Calculated properties

monoclinic ZrO2 [P21/c], Co migration by the interstitial mechanism, path: the lowest for long-range travel within one plane, charge +3 by HSE06 (remark: a change of spin could lower the barrier; not checked against measurements) => migration energy 2.99 eV
the aqueous cleavage of the Si-N bond of SiF3-NHSiH3 (a cluster model of silicon nitride) by acid hydrolysis with H3O⁺, 2 further explicit waters, etchant at 1 mol/L, associative path by ωB97M-V/SMD//B3LYP-D4 (remark: this method missed its lab check) => relative electronic energy of the pre-reactive complex (separated reactants set to zero) -17.2 kJ/mol, electronic energy of the first saddle point (Si–O bond formation) measured from the separated reactants 0.4 kJ/mol, ΔEel (separated reactants → INT1 adduct) -20.2 kJ/mol, ΔE(TS2, H transfer) relative to separated reactants -12.8 kJ/mol, ΔE_elec of INT2 (adduct) vs. separated reactants -53.3 kJ/mol, electronic energy of the third transition state (formation of the Si–O bond) with respect to the isolated reactants -36.4 kJ/mol
amorphous In-Ga oxide (In:Ga = 1:2), Ga atom (neighbours O at 1.78, 1.82 and 1.88 Å; H at 1.67 Å; nearest metal Ga at 2.93 Å; 1.67 Å from the defect) at an O vacancy holding one H (charge +1; as H on metal; the missing O was bonded to 2 Ga; nearest metals Ga at 1.8 Å, Ga at 2.0 Å, Ga at 2.7 Å, In at 3.3 Å and In at 3.6 Å) by r2SCAN (remark: such values missed their lab check; a learned potential made the glass) => ⁷¹Ga quadrupolar coupling constant C_Q 26.3 MHz, quadrupole asymmetry parameter η 0.87
amorphous In-Zn mixed oxide with a molar In-to-Zn ratio of 5:1, O atom (bonded to 4 In; 2.63 Å from the defect) at an O vacancy holding one H (charge -1; as H on metal; the missing O was bonded to 3 In; nearest metals In at 1.8 Å, In at 2.1 Å, In at 2.4 Å, In at 3.4 Å and In at 3.6 Å) by LAK on r²SCAN geometries (remark: such values missed their lab check; a learned potential made the glass; it may ionize in a larger cell; metals trap two of the electrons, and in HSE06 such forms are almost never as stable as charge +1) => ¹⁷O NMR quadrupolar coupling parameter C_Q 2.47 MHz
trinickel aluminide [Pm-3m], He diffusing interstitially, in a 1 bar helium atmosphere, treated as a dilute solid solution with no compound phases by r²SCAN + harmonic transition-state theory (remark: not checked against measurements; run without spin, though r2SCAN would give the crystal moments) => log₁₀ of the permeability Φ (atoms m⁻¹ s⁻¹) at 100 °C -51.0, log₁₀ of the permeability Φ (atoms m⁻¹ s⁻¹) at 400 °C -20.6, log₁₀ of the permeability Φ (atoms m⁻¹ s⁻¹) at 800 °C -6.4
aqueous [Al(C3H2O4)2(H2O)2]⁻ + C3H2O4²⁻ ⇌ [Al(C3H2O4)3]³⁻ + 2 H2O, ligand, in any protonation state: malonate by LC-ωPBE-D3(BJ)/SMD//B3LYP-D4 with no outer waters (remark: the same calculation in ωB97M-V/SMD missed its lab check; the method's mean absolute error on like measurements is 10.4 log units) => base-10 logarithm of the binding constant K at 25 °C 12.9
reaction Ti(N(CH3)2)3(Cp)* → Ti(cyclo[CCHCHCHCH])(N(CH3)2)3* + H* on Si-terminated C54-TiSi2(111) precovered with 17.6 Ti per nm², periodic surface cell of 1.82 square nanometres by rev-vdW-DF2 (remark: this method missed its lab check on clean surfaces' barriers; the program warned about an electronic state) => TS energy vs. gas-phase reactant -3.42 eV
hydroxylated (110) face of rutile SnO2 with 4.7 terminal OH and 4.7 bridging OH per nm², reaction O-H* + InMe2(dmp) → O-InMe(dmp)* + CH4 (first ligand exchange; dmp = 3-dimethylaminopropyl), 1.29 nm² simulation cell by transition-state theory on rev-vdW-DF2//r²SCAN+rVV10 (remark: r2SCAN+rVV10 missed its lab check on barriers; a barrierless path may exist; a higher saddle may lie on the way; other bonds change too; sensitive to the slab's thickness) => base-10 logarithm of the rate constant (s⁻¹) at 100 °C, with the adsorbed state as the initial state 9.3, base-10 logarithm of the rate constant (s⁻¹) at 200 °C, with the adsorbed state as the initial state 9.9, base-10 logarithm of the rate constant (s⁻¹) at 300 °C, with the adsorbed state as the initial state 10.4, base-10 logarithm of the rate constant (s⁻¹) at 400 °C, with the adsorbed state as the initial state 10.7
InF3(01-12), ligand transfer F* + CCl4 → Cl* + CFCl3, which hands Cl to a top In atom (originally bonded to 6 F), 1.17 nm² cell by HSE06-D3(BJ)//r²SCAN+rVV10 (remark: r2SCAN+rVV10 missed its lab check on barriers; the saddle may be that of another motion) => ΔE‡ relative to the adsorbed state 1.22 eV, energy of the TS referenced to the separated reactants 0.82 eV, transition-state energy relative to the adsorbed products 1.37 eV
the second intermediate in the aqueous cleavage of the Si-H bond of Si(OSiH3)(SiH3)2-H (a cluster model of silicon's native oxide) by water (helped by H3PO4), 3 further explicit waters, etchant at 1 mol/L, associative path; at this point: adduct by B3LYP-D4/C-PCM => Si–H_LG distance (LG: leaving group) 1.566 angstrom
GaMe3 adsorbed on bare β-Si3N4(10-10), coverage 0.76 per nm², reacted: split into GaCH3 (on N) and 2 × CH3 (on Si), 2 Ga-C bonds opened by HSE06-D3//r²SCAN+rVV10 (remark: not checked against measurements; other products may be lower) => adsorption energy with surface reaction, referenced to the gas-phase molecule (exothermic negative) -7.56 eV
the reaction Ta(CH3)3Cl2* → Ta(CH3)3Cl* + Cl* on Si-terminated TaSi2(10-12) precovered with 3.9 N(CH3)2 per nm², 1.53 nm² cell by RPBE//rev-vdW-DF2 (remark: the reactant is unbound in this method, so this means little) => activation energy from the adsorbed reactant 2.14 eV
2H-tungsten diselenide [P63/mmc], N substituting for Se paired with Ta substituting for W, 2H polytype, at the measured lattice, charge 0, atom: Ta with 1 N at 2.02 Å and 5 Se at 2.58 to 2.62 Å, part of the defect by r²SCAN ΔSCF (remark: such values missed their lab check, which had only other elements; the frozen core may make Ta's shifts 10 to 20% too large) => Ta 4f core-level binding energy shift relative to substitutional Ta on the W site in charge state -1 0.51 eV, Ta 4f initial-state CLS vs. Ta_W (q = -1) 0.52 eV, final-state screening term in ΔEB(Ta 4f) relative to Ta_W(q = -1) -0.01 eV
gas-phase protonolysis TS for RuF5 + CH3CH(CH3)OH → Ru(CH3CH(CH3)O)F4 + HF, quartet (S = 3/2) route by ωB97X-D3(BJ) => imaginary frequency ν‡ (absolute value) 389 1/cm, Hirshfeld charge of the first reactant fragment -0.11 e, α minus β electron population on the first reactant's atoms 2.85
antipolar orthorhombic (Pbca) HfO2 doped with 6.25 cat.% Ho, charge-compensated by oxygen vacancies on 1.56% of the O sites, stress-free, Hf30Ho2O63 SQS supercell, one configuration by HSE06 on r²SCAN+rVV10 geometries (remark: not checked against measurements) => energy referenced to the polar Pca21 structure -9.8 meV per formula unit
alpha-aluminium oxide, Hg substituting for Al, charge state +2, total spin 1/2, approximate point group C1 by r²SCAN on HSE06 geometries => spin population summed over all Al atoms -0.01 electrons, spin population summed over all Hg atoms 0.18 electrons, spin population summed over all O atoms 0.83 electrons
bare diamond(100), with symmetric dimers (2×1), intact adsorbed MoO2Cl2, adsorbed at an areal density of 0.99/nm² by r²SCAN on r²SCAN+rVV10 geometries (remark: partly dissociated, with a bond stretched by over 18%) => adsorbate-induced vacuum level shift relative to the adsorbate-free surface 0.27 eV
Br-precovered Mo(321) (7.2 Br per nm²) with adsorbed H2O, periodic surface cell of 1.11 square nanometres by rev-vdW-DF2 => d(O_ads–Mo_surf), shortest 2.31 angstrom, maximum O-H bond length within the adsorbate 0.99 angstrom
zircon-type hafnium orthosilicate, Ti substituting for Hf paired with an O monovacancy, charge -1, spin 1/2, about Cs symmetry, nucleus: Hf with 7 O at 2.09 to 2.27 Å, 3.63 Å from the atom with the most spin by PBEsol on HSE06 geometries (remark: hardly checked against measurements for such a metal; the isotropic part lacks core polarization) => isotropic component of the ¹⁷⁷Hf hyperfine tensor -2.55 MHz, ¹⁷⁷Hf anisotropic hyperfine parameter b (A∥ = a + 2b) -0.16 MHz
bixbyite indium sesquioxide, Te substituting for O, total magnetization (μB): 1 for q = +3, 0 for q = +2, metastable minimum for q = +2 by HISS (remark: it has rearranged away from the named sites; one charge is never the lowest (negative U); the host also self-traps holes; such values missed their lab check) => photon energy of vertical emission on hole capture at charge +2, if radiative 0.90 eV, vertical photoionization energy for hole emission from charge state +3 3.33 eV
IGZO [P2/m], W substituting for In paired with F at an interstitial site, cations ordered, In site, first shell of 6 O with mean distance 2.19 Å, m_tot = 0 μB at q = +2 and 1 μB at q = +1, metastable (not lowest-energy) state at q = +1 by HSE06 (remark: such values missed their lab check) => E(q = +2, Req of q = +1) − E(q = +2, Req of q = +2) 1.04 eV, Huang–Rhys factor S for relaxation in charge state +2 from the geometry of charge state +1 29, effective phonon energy at charge +2, +2/+1 configuration coordinate 31 meV, E(q = +1, Req of q = +2) − E(q = +1, Req of q = +1) 1.06 eV, Huang–Rhys factor S for relaxation in charge state +1 from the geometry of charge state +2 31, effective phonon energy at charge +1, +2/+1 configuration coordinate 29 meV
amorphous 5:1:6 indium-gallium-zinc oxide, O atom (bonded to 4 Zn; 3.33 Å from the defect) at an O vacancy (charge +2; the missing O was bonded to 1 In and 3 Zn; nearest metals Zn at 2.2 Å, In at 2.3 Å, Zn at 2.3 Å, Zn at 2.9 Å and Zn at 3.7 Å) by HSE06 on r²SCAN geometries (remark: such values missed their lab check; a learned potential made the glass; includes a lasting rearrangement of the glass; the sign means little, as η is near 1) => ¹⁷O NMR quadrupolar coupling parameter C_Q 1.58 MHz
pristine p(2×2)-reconstructed Ge(100) with buckled dimers, surface Ge atom (bonded to 3 Ge, and to C of the adsorbate; 0.7 Å below the adsorbate-free surface's top heavy atom) beside reacted W(CO)6 (split into C5O5W (on Ge) and CO (on Ge)), adsorbed at an areal density of 0.78/nm² by r²SCAN+rVV10 (remark: other products may be lower) => min. Ge-Ge bond distance 2.50 angstrom, largest bonded Ge–Ge distance 2.58 angstrom, d(Ge–C_ads) 1.97 angstrom
clean AlN(10-10) slab, surface Al atom (bonded to 3 N, and to Cl of the adsorbate; level with the adsorbate-free surface's top heavy atom; one of 2 alike) beside reacted Si2Cl6 (split into Cl4Si2 (on Al and N) and 2 × Cl (on Al)), adsorbed at an areal density of 1.08/nm² by r²SCAN+rVV10 (remark: other products may be lower) => shortest Al–N bond 1.84 angstrom, length of the longest aluminum–nitrogen bond 1.98 angstrom, d(Al–Cl_ads) 2.45 angstrom
second transition state in the aqueous cleavage of the Ge-O bond of Ge(SiH3)3-OH (a cluster model of SiGe) by OH⁻, 3 further explicit waters, etchant at 1 mol/L, associative path; at this point: Ge-O breaks and H transfer by ωB97M-V/SMD//B3LYP-D4 => bond order (Wiberg) of the Ge–O linkage to the departing fragment 0.10, q_IAO(central Ge) 0.33 e, partial charge on the leaving oxygen from intrinsic atomic orbital analysis -0.83 e
supported Re_4 cluster on bare θ-TaN(0001), Ta-terminated, energetically preferred flat adsorption geometry by PBEsol => smallest Re-Re separation within the cluster 2.45 angstrom, min. distance to a surface tantalum atom 2.49 angstrom, net atomic charge summed over the cluster, Bader method -2.04 e, cluster-projected net spin moment, Hirshfeld scheme 0.0 μB, metal–support adhesion energy of the whole cluster, with the free cluster held in its adsorbed shape (positive if bound) 18.16 eV
SiH2I2* → SiHI2* + H* on Br-precovered, Si-terminated tetragonal MoSi2(112) (6.5 Br/nm²), periodic surface cell of 1.24 square nanometres by harmonic transition-state theory on r²SCAN+rVV10//rev-vdW-DF2 (remark: the same calculation in rev-vdW-DF2 missed its lab check on clean surfaces' barriers; the layer has a lower arrangement that the search missed; the surface itself rearranges; the layer rearranges into a higher form than its reference, and a lower one may exist) => log10 γ (reaction probability per gas-phase collision with the surface, no blocking by the layer, 300 °C) -12.8
zinc(II) oxide, B substituting for O, q = +3, B relaxed into a vacancy–B_i-like complex, phonon–electron scattering omitted, n_def = 1 × 10^20 cm^-3, directional avg. by HSE06 (partly with r²SCAN force constants) + T-matrix and Boltzmann transport (remark: the same calculation in r2SCAN missed its lab check on dopants that give free carriers; the defect's scattering is probably a little low; from a small supercell, whose images affect the defect strongly; the force constants are rough) => phononic thermal conductivity kph at 200 K 26.9 W/m·K, phononic thermal conductivity kph at 400 K 16.3 W/m·K, phononic thermal conductivity kph at 600 K 11.9 W/m·K
pristine (111) facet of Au, ordered monolayer of the phosphonic acid C12H24F3O3P (R-PO(OH)2 → RPO3H* + ½ H2, R = 12,12,12-trifluorododecyl) by optB88-vdW on rev-vdW-DF2 geometries (remark: not checked against measurements; without the herringbone reconstruction; a small difference, which magnifies errors) => energy change per molecule added on taking the packing density from 3.43 to 3.92 per nm² (negative if energy is released) -1.9 eV, energy change per molecule added on taking the packing density from 3.92 to 4.58 per nm² (negative if energy is released) -2.6 eV
HfS2 (P-3m1) with Re replacing 4.17% of the Hf atoms, i.e. 6.2×10²⁰ Re atoms per cm³, neutral dopants periodically arranged in the layered bulk, cell fixed to the undoped r2SCAN+rVV10 one, spin-orbit interaction omitted by TASK on r²SCAN+rVV10 geometries (remark: not checked against measurements) => mag. moment/dopant 3 μB, on-site magnetic moment of rhenium 2.41 μB, moment carried by the atoms neighbouring rhenium 0.10 μB
4H-silicon carbide, Al substituting for C, 4H, Al displaced from the h C lattice site, +3 charge state, 2 unpaired electrons, looks like an interstitial adjacent to a vacancy by PBEsol (remark: its small supercell probably lowers the symmetry; from a small supercell, whose images affect the defect strongly) => on-site IFC of Al (softest axis) 11.0 eV/Å², middle eigenvalue of the on-site force-constant matrix of Al 21.0 eV/Å², largest eigenvalue of the on-site force-constant matrix of Al 22.2 eV/Å²
gallium(III) nitride, Mn substituting for Ga paired with O substituting for N, charge +1, spin 2, about Cs symmetry, nucleus: Ga with 4 N at 1.94 to 1.95 Å, 3.11 Å from the atom with the most spin, mean of 2 alike by DD-PBE0 on HSE06 geometries (remark: the isotropic part lacks core polarization) => isotropic hyperfine parameter a(⁶⁹Ga) 14.4 MHz, ⁶⁹Ga anisotropic hyperfine parameter b (A∥ = a + 2b) 1.08 MHz